Simulation summary

crystal & symmetry & case & experiment & functional & remark & result \\
\hline
Zr$_{3}$AlO & Cmcm, no. 63 & +1.5% biaxial strain parallel to (001) & - & PBEsol & - & density of states within about 0.2 eV of the Fermi energy 0.564 states/eV per atom; E$_{strained}$ − E$_{unstrained}$ 5.710 meV/atom; mean in-plane normal stress in the tension-positive convention 3.603 GPa \\
Ti$_{5}$Ga$_{2}$N$_{3}$ & R$\bar{3}$m, no. 166 & pressurized to 6 GPa & - & r2SCAN & - & density of states within about 0.2 eV of the Fermi energy 0.487 states/eV per atom \\
LaPb & I4$_{1}$/amd, no. 141 & - & - & PBEsol+SOC & - & density of states within about 0.2 eV of the Fermi energy 0.720 states/eV per atom \\
Ga$_{8}$Pb & I4/mmm, no. 139 & at the lattice parameters of Al$_{8}$Pb & - & PBEsol & - & density of states within about 0.2 eV of the Fermi energy 0.394 states/eV per atom \\
Mg6NiGa2 & P-62m & - & - & PBEsol & doubtful & density of states within about 0.2 eV of the Fermi energy 0.366 states/eV per atom \\
Hf$_{2}$NbS$_{5}$Te & P3m1, no. 156 & - & - & r2SCAN+rVV10 & - & density of states within about 0.2 eV of the Fermi energy 0.370 states/eV per atom; Hill shear modulus 25.07 GPa; polycrystalline Young's modulus (Hill) 61.35 GPa; elastic constant C$_{11}$ 124.2 GPa; elastic constant C$_{12}$ 25.39 GPa; elastic constant C$_{13}$ 10.99 GPa \\
CeNi$_{2}$P$_{2}$ & I4/mmm, no. 139 & - & - & TM & - & density of states within about 0.2 eV of the Fermi energy 0.933 states/eV per atom \\
Cr$_{3}$Ge & Fm$\bar{3}$m, no. 225 & -1% biaxial strain parallel to (111) & - & PBEsol & - & density of states within about 0.2 eV of the Fermi energy 0.881 states/eV per atom; Fermi-surface average of v$_{F}$ 2.354 10⁵ m/s; spin polarization ratio near the Fermi energy -24.41 %; largest atomic spin magnetic moment 1.213 μB; MCA energy (positive for easy-axis anisotropy) 0.000 meV/atom; magnetocrystalline anisotropy energy density (positive for an easy axis) -0.003 MJ/m³ \\
PtNi$_{2}$Ga & I$\bar{4}$m2, no. 119 & - & - & r2SCAN+rVV10 & - & density of states within about 0.2 eV of the Fermi energy 1.268 states/eV per atom; Fermi-surface average of v$_{F}$ 2.170 10⁵ m/s \\
Ta$_{2}$IrAl$_{5}$ & C2/m, no. 12 & - & - & r2SCAN+SOC & - & density of states within about 0.2 eV of the Fermi energy 0.480 states/eV per atom \\
CoFe & Pmma, no. 51 & - & CoFe (Pm-3m): ordered moment 2.8 μB (for Fe, ordered alloy, approximate, neutron diffraction and magnetization) & HSE12 & not the ground state & density of states within about 0.2 eV of the Fermi energy 0.291 states/eV per atom; spin polarization ratio near the Fermi energy -31.55 %; largest atomic spin magnetic moment 3.101 μB \\
Fe$_{3}$As & P6$_{3}$/mmc, no. 194 & spin-parallel state & - & SOGGA & - & density of states within about 0.2 eV of the Fermi energy 0.948 states/eV per atom; spin polarization ratio near the Fermi energy -21.45 %; largest atomic spin magnetic moment 1.990 μB \\
Pd3S & Cmcm & -1.5% uniaxial strain along [100] & - & v2-sregTM & - & density of states within about 0.2 eV of the Fermi energy 0.374 states/eV per atom \\
Ir5Cu & P4/mmm & - & - & LDA & - & density of states within about 0.2 eV of the Fermi energy 0.878 states/eV per atom \\
CaYIr$_{2}$Ga & Imm2, no. 44 & - & - & HSE06 & - & density of states within about 0.2 eV of the Fermi energy 0.424 states/eV per atom; Hill shear modulus 44.72 GPa; polycrystalline Young's modulus (Hill) 118.8 GPa; Poisson's ratio (Hill) 0.329; speed of sound (longitudinal, polycrystalline) 4.270 km/s; polycrystalline shear wave velocity 2.158 km/s \\
V$_{2}$GaSi & P6$_{3}$/mmc, no. 194 & - & - & BEEF-vdW & - & density of states within about 0.2 eV of the Fermi energy 0.935 states/eV per atom \\
Nb$_{2}$SnTe$_{6}$ & C2/m, no. 12 & - & - & LDA & doubtful & density of states within about 0.2 eV of the Fermi energy 0.537 states/eV per atom \\
PtCuGaIn & F$\bar{4}$3m, no. 216 & - & - & LDA & - & density of states within about 0.2 eV of the Fermi energy 0.252 states/eV per atom; Fermi-surface average of v$_{F}$ 10.37 10⁵ m/s \\
BiNiO$_{3}$ & Pm$\bar{3}$m, no. 221 & - & - & OFR2 & - & density of states within about 0.2 eV of the Fermi energy 0.252 states/eV per atom; relative energy vs. the R$\bar{3}$c polymorph 80.76 meV/atom \\
Nb$_{4}$Al & Fmmm, no. 69 & -0.75% uniaxial deformation along [001] & - & PBEsol & - & density of states within about 0.2 eV of the Fermi energy 0.984 states/eV per atom; E$_{strained}$ − E$_{unstrained}$ 0.526 meV/atom; uniaxial stress (tension positive) -1.289 GPa \\
MAX-phase Mo$_{2}$GaC & - & -0.8% uniaxial deformation along [0001] & - & rSCAN & - & density of states within about 0.2 eV of the Fermi energy 0.549 states/eV per atom \\
Hf$_{2}$TaMn$_{3}$ & R$\bar{3}$m, no. 166 & - & - & r2SCAN & - & density of states within about 0.2 eV of the Fermi energy 0.668 states/eV per atom; spin polarization ratio near the Fermi energy -21.69 %; Hill shear modulus 73.40 GPa; polycrystalline Young's modulus (Hill) 184.8 GPa; elastic constant C$_{11}$ 250.6 GPa; elastic constant C$_{12}$ 62.60 GPa \\
HfTe$_{2}$ & P6$_{3}$mc, no. 186 & -0.8% biaxial strain parallel to (0001) & - & rev-vdW-DF2 & - & density of states within about 0.2 eV of the Fermi energy 0.307 states/eV per atom; E$_{strained}$ − E$_{unstrained}$ 0.846 meV/atom; mean in-plane normal stress in the tension-positive convention -0.592 GPa \\
Ni$_{3}$AgIn$_{5}$ & I$\bar{4}$m2, no. 119 & at the lattice parameters of Au$_{3}$AgIn$_{5}$ & - & WC & - & density of states within about 0.2 eV of the Fermi energy 0.623 states/eV per atom \\